formula; system; theory; remark; result
monoclinic HfO2 with 1.5 S-for-O substitutions per nm² on its originally clean (-111) facet; reaction O(surface) + H2S(g) → S(surface) + H2O(g), periodic surface cell, 1.31 nm² in area; rev-vdW-DF2//r2SCAN+rVV10; not checked against measurements; "average reaction energy from zero to this coverage -0.27 eV; average reaction energy from 0.8 per nm² to this coverage -0.21 eV"
Al(110) slab, initially bare, with Cl surface coverage of 2.2 atoms per square nanometre; reaction 1/2 Cl2(g) → Cl(surface), periodic surface cell, 0.90 nm² in area; rev-vdW-DF2//r2SCAN+rVV10; r2SCAN+rVV10 missed its lab check; "average reaction energy from zero to this coverage -2.35 eV; average reaction energy from 1.1 per nm² to this coverage -2.33 eV"
HF/AlN(10-10) (2.2 molecules nm⁻² adsorbed on the clean surface); reaction HF(g) → HF(surface, split or whole), periodic surface cell, 0.93 nm² in area; rev-vdW-DF2//r2SCAN+rVV10; not checked against measurements; "average reaction energy from zero to this coverage -3.65 eV; average reaction energy from 1.1 per nm² to this coverage -3.88 eV"
silicon (100)-(2×1) with a single hydrogen on each dimer atom, after 3.4 H per nm² are replaced by iodine; reaction H(surface) + 1/2 I2(g) → I(surface) + 1/2 H2(g), periodic surface cell, 1.18 nm² in area; HSE06//r2SCAN+rVV10; r2SCAN+rVV10 missed its lab check on metals; average reaction energy from zero to this coverage -0.79 eV
initially bare β-Si3N4(10-10), after replacing 2 N by 3 O at 3.0 places per nm²; reaction 2 N(surface) + 3/2 O2(g) → 3 O(surface) + N2(g), 1.32 nm² cell; HSE06//r2SCAN+rVV10; "not checked against measurements; a rebuilt layer, which a real surface needn't reach; this coverage is unstable against its neighbours, or a lower structure was missed"; average reaction energy from zero to this coverage -11.75 eV
initially bare Cu(111), after adsorbing 1.5 H per nm²; reaction H(g) → H(surface), 0.66 nm² cell; RPBE//r2SCAN+rVV10; r2SCAN+rVV10 missed its lab check; average reaction energy from zero to this coverage -2.34 eV
rearranged configuration of the OH-covered amorphous SiO2 surface after exchange of 0.7 OH groups per nm² for F; reaction OH(surface) + HF(g) → F(surface) + H2O(g), periodic surface cell, 1.45 nm² in area; rev-vdW-DF2//r2SCAN+rVV10; "not checked against measurements; one patch of a glass that a learned potential made"; average reaction energy from zero to this coverage -0.34 eV